Simulation summary

compound & symmetry & case & functional & remark & result & experiment \\
\hline
TaWN & P31m & neutral N vacancy (site 1 of 2), 27-atom cell & DFT (PBEsol) & - & DOS near E$_F$ (about ±0.4 eV) 0.502 states/eV per atom & - \\
monoclinic ordered Ta$_{0.25}$Nb$_{1.75}$N$_3$ & Pm & - & r2SCAN+SOC & doubtful: the cells may differ in a second way, such as a distortion that only some of them made, so their differences needn't come from the stated change & DOS near E$_F$ (about ±0.4 eV) 0.269 states/eV per atom & - \\
monoclinic Ba$_4$NiSbO$_8$ & P2/m & Sr$_\text{Ba}$ (site 2 of 2), substituted fraction x = 1/8 & CAM-B3LYP & doubtful & calculated max. energy gap near E$_F$ 4.532 eV & - \\
orthorhombic MgY$_6$Ru$_5$ & Immm & (001) face, 14.4 Å thin film & hybrid DFT (HSE06) & doubtful: it includes the strain energy of another functional's geometry & surface energy σ 1.71 J m-2 & - \\
rhombohedral Au$_2$Cu$_3$ & R$\bar{3}$m & (0001) face, 14.3 Å thin film & PET-MAD-S 1.6 (machine-learned potential) & - & surface energy σ 1.26 J m-2 & Cu0.6Au0.4 (alloy): mean surface energy 0.93 J/m² (1123 K) \\
trigonal Ti$_3$Co$_2$Cu & P$\bar{3}$m1 & (10$\bar{1}$0) face, 7.2 Å thin film & BEEF-vdW & - & magnetic moment 0.00 Bohr magnetons per atom & - \\
tetragonal LuCu$_2$O$_4$ & I4$_1$/a & Hg$_\text{Cu}$, substituted fraction x = 1/8 & hybrid DFT (HSE06) & - & DOS near E$_F$ (about ±0.4 eV) 0.000 states/eV per atom; total magnetic moment per cell 3 μB; maximum spin magnetic moment on a single atom 0.707 μB & - \\
orthorhombic BaSr$_2$O$_3$ & Immm & - & r2SCAN+D4 & doubtful & directionally averaged hole effective mass (harmonic mean) 0.950 m_e & - \\
tetragonal CaY$_2$Cu & P4/mmm & (110) face, 4.9 Å thin film & HSEsol+SOC & - & DOS near E$_F$ (about ±0.2 eV) 0.521 states/eV per atom & - \\
tetragonal Ga$_2$GeTe & I$\bar{4}$2d & (110) face, 4.2 Å thin film & WC & - & calculated energy gap 1.19 eV & - \\
hexagonal LaIr & P6$_3$/mmc & (10$\bar{1}$0) face, 15.4 Å thin film & vdW-DF-cx & - & work function Φ 1.79 eV & - \\
tetragonal SrPdP & I4$_1$md & - & HISS & - & DOS near E$_F$ (about ±0.4 eV) 0.339 states/eV per atom & - \\
InSb$_2$Te$_4$ & - & atomically thin sheet & DFT (PBEsol) & - & work function Φ 4.59 eV & - \\
monoclinic IrCo$_4$Pt & C2 & - & DFT (r2SCAN) & - & magnetic moment 1.35 Bohr magnetons per atom & - \\
trigonal V$_8$Al$_4$CN$_3$ & P$\bar{3}$m1 & - & SevenNet-0 (machine-learned potential) & - & bulk modulus K 197 GPa & - \\
tetragonal BaMnIrAs$_2$ & I$\bar{4}$m2 & Vac$_\text{Ba}^{×}$, 25-atom simulation cell & PBEsol+DMFT & not the ground state & maximum PM-phase persistent d-shell moment 2.710 μB; max. instantaneous d moment 3.116 μB & - \\
Sr3Mg4Y & P4/mmm & - & DFT (r2SCAN) & - & DOS near E$_F$ (about ±0.4 eV) 0.849 states/eV per atom & - \\
rhombohedral CoPt$_3$Se$_8$ & R$\bar{3}$m & - & r2SCAN+rVV10 & - & mean atomic volume 21.3 A^3/atom & - \\
cubic Ti$_3$Mo$_5$ & Im$\bar{3}$m & - & DFT (PBEsol) & - & DOS near E$_F$ (about ±0.4 eV) 1.169 states/eV per atom & - \\
YScZnIn & F-43m & (110) surface, 5.0 Å film & r2SCAN+rVV10 & - & surface energy σ 1.26 J m-2 & - \\
trigonal Ba$_4$SrTa$_4$O$_{15}$ & P$\bar{3}$m1 & - & DFT (r2SCAN) & doubtful: the cell and its end members may not have kept one structure & formation energy referenced to the P$\bar{3}$m1 phases of Ba$_5$Ta$_4$O$_{15}$ and Sr$_5$Ta$_4$O$_{15}$ -0.819 meV/atom & - \\
tetragonal Au$_4$In$_5$Sn$_3$ & I$\bar{4}$2m & Hg$_\text{In}$ (site 3 of 3), Hg doping level: 20% & MS-B86bl & - & DOS near E$_F$ (about ±0.4 eV) 0.318 states/eV per atom & - \\
tetragonal Hf$_2$TiSi$_2$ & P4/mbm & - & DFT (PBEsol) & - & mean atomic volume 16.8 A^3/atom & - \\
trigonal Co$_2$AgAl & P3m1 & - & EAM (force field) & - & elastic stiffness coefficient c$_{44}$ 41.45 GPa; Poisson's ratio (Hill) 0.344; longitudinal sound velocity v$_l$ (polycrystalline) 5.049 km s⁻¹; shear sound speed (polycrystalline) 2.462 km s⁻¹; Debye characteristic temperature from elastic data 341.5 K & - \\
NbTi5O12 & C2/m & neutral H interstitial, 36-atom cell & DFT (r2SCAN) & - & maximum host-atom displacement 0.196 Å & - \\
aluminum & - & (001) face, 10.0 Å thin film & EAM (force field) & - & surface energy σ 0.94 J m-2 & Al (Fm-3m): mean surface energy 1.08 J/m² (solid at melting point) \\
Zr2NbSe6 & C2/m & sheet, 2 layers & r2SCAN+SOC & - & DOS near E$_F$ (about ±0.2 eV) 0.364 states/eV per atom & - \\
orthorhombic Ag$_2$CuSn & Pmmn & In$_\text{Sn}$, In doping level: 12.5% & DFT (PBEsol) & - & DOS near E$_F$ (about ±0.4 eV) 0.272 states/eV per atom & - \\
Pt3In2 & P63/mmc & Pd substituting for Pt, 1 in 24 & DFT (r2SCAN) & - & length of lattice vector a 5.613 Å; unit-cell parameter c 13.82 Å; ⟨d⟩ from the doped site to its 11 NNs 2.828 Å; relative change in volume per atom -0.062 % & - \\
monoclinic YTlP$_2$Se$_6$ & P2$_1$ & Vac$_\text{Se}^{×}$ (site 2 of 6), 40-atom supercell, referenced to the pure elements & DFT (PBEsol) & - & formation energy E$_f$ 0.74 eV & - \\
BaMgF4 & - & (010) film, about 7 Å thick, with Cl for the outermost F & DFT-LDA & - & ionization potential (IP) 6.26 eV & - \\
trigonal La$_2$Au$_6$Al & P$\bar{3}$m1 & (11$\bar{2}$0) face, 12.5 Å thin film & HSE12 & - & calculated energy gap 0.00 eV & - \\